With mBJ, we obtain for gamma-TaNO (remark: doubtful) an orientationally averaged effective hole mass (harmonic average) of 1.447 m_0. With r²SCAN, we obtain for Ba2ThCu2S5 (space group C2/m) a ΔEf of -1.8 eV/atom. Calculations on a neutral Na vacancy in NaBiTi2O6 (space group P4mm) (40-atom cell) with r²SCAN yield an avg. 1NN radial relaxation around the defect (+ outward, − inward) of 0.091 angstrom and a max. displacement of host atoms of 0.180 angstrom. Calculations on a Mg atom occupying a Sc lattice site in NiAs-type scandium monotelluride (12.5% Mg) with SCAN yield a mean density of states in a window of roughly ±0.4 eV centred on EF of 0.658 states/eV per atom. With r²SCAN, we obtain for the (311) surface plane of L12 Pt₃Al (5.8 Å film) (remark: doubtful: the cells may differ in a second way, such as a distortion that only some of them made, so their differences needn't come from the stated change) an electron work function of 5.1 eV. With MACE-MPA-0 (machine-learned potential), we obtain for a neutral Ni interstitial in Ni4Ag3In3 (space group P-3m1) (30-atom cell, from the pure elements) an energy of formation of -0.1 eV. With r2SCAN+rVV10, we obtain for the (110) surface plane of AgZnGa (space group No. 107) (12.2 Å film) a mean density of states in a window of roughly ±0.2 eV centred on EF of 0.277 states/eV per atom. With PET-OMat-S (machine-learned potential), we obtain for IrCo₂Ni (space group No. 187) (remark: without LO-TO splitting) a maximum zone-center phonon frequency (no LO-TO splitting) of 275 1/cm. With PBEsol, we obtain for the (110) surface plane of MgC₂ (magnesium dicarbide) (space group No. 136) (11.1 Å film) an E_vac − E_CBM of 4.0 eV. With N12, we obtain for Ga₆Al₉As₂P₁₀Sb₃ (space group No. 1) (far pair) (remark: doubtful: the reference from which the result counts may be unsound) a pair association energy (negative favors association) of 0.037 eV. With r²SCAN, we obtain for Ge substituting for N (4-fold site) in LaTaN2O (space group P21/m) (1 in 12) a substitution energy E_sub of 4.4 eV. Calculations on TaRh2 (space group Cmcm) with PBEsol yield a ΔEf of -0.5 eV/atom. With r²SCAN, we obtain for CoPd2Se4 (space group C2/m) an atomic volume of 18 Å3/atom. With r2SCAN+SOC, we obtain for the (010) surface of Cd4SSe3 (space group C2/m) (7.9 Å film) (remark: doubtful: it includes the strain energy of another functional's geometry) a surface energy γ of 0.6 J/m2. With rVV10, we obtain for Cl substituting for Te in PtTe (space group R-3m) (1 in 14) a substitution energy E_sub of 0.0 eV. Calculations on Sc₃GaAl₂P₆ (space group No. 21) with TASK yield an orientationally averaged effective hole mass (harmonic average) of 0.672 m_0. Calculations on neutral Ge on the Ir site in IrGeP (space group No. 31) (24-atom cell) with r2SCAN-L yield a theoretical occupied-unoccupied gap of 0.000 eV. With r²SCAN, we obtain for CoPdNiSi₆ (space group No. 156) (remark: doubtful) a mean density of states in a window of roughly ±0.4 eV centred on EF of 0.177 states/eV per atom. Calculations on the (101) surface plane of V₃Mn₂Fe (space group No. 123) (10.8 Å film) with PBEsol yield a theoretical bandgap energy of 0.0 eV. Calculations on the (110) surface of TiMo3 (space group Fm-3m) (11.0 Å film) with r2SCAN+SOC yield an electron work function of 4.5 eV. With PBEsol, we obtain for MgZn₂CoF₈ (space group No. 2) a ΔEf of -2.4 eV/atom. With vdW-DF, we obtain for a neutral vacant Ni site (10-fold site) in LaNb₂Ni₉ (space group No. 12) (36-atom cell) a mean density of states in a window of roughly ±0.4 eV centred on EF of 1.126 states/eV per atom. Measurements on InAs (sphalerite, F-43m) find a band gap of 0.36 eV (at Γ). Calculations on InAs (indium monoarsenide) (space group No. 136) with HSE06 yield a theoretical direct band gap of 0.481 eV. Calculations on the (010) surface plane of HfWTi₂O₈ (space group No. 65) (10.0 Å film) with HISS yield a mean density of states in a window of roughly ±0.2 eV centred on EF of 0.297 states/eV per atom.